Computed values

formula & symmetry & case & theory & standard deviation of the fluorine adsorption energy over the BEEF-vdW ensemble [eV] \\
\hline
Ti2CuHg & P4/nmm & (001) surface, slab: large & the study of adsorption in BEEF-vdW (on RPBE's structures) & 0.23 \\
GaAlO3(100) & P21/m & - & the study of adsorption in BEEF-vdW (on RPBE's structures) & 0.28 \\